First-principles data

amorphous SiO₂ at a free-OH density of 1.4 nm⁻², ligand transfer O* + Hhfac → O-H* + hfac*, which hands hfac to a top Si atom (originally bonded to 4 O), 1.45 nm² supercell / r2SCAN+rVV10 (remark: one patch of a glass that a learned potential made; the site is in a strained three-membered ring; the surface is metastable, as it has a lower form) / Bader charge of the reacting Si atom at the transition state: 3.34 e / Bader charge of the reacting H atom at the transition state: 0.67 e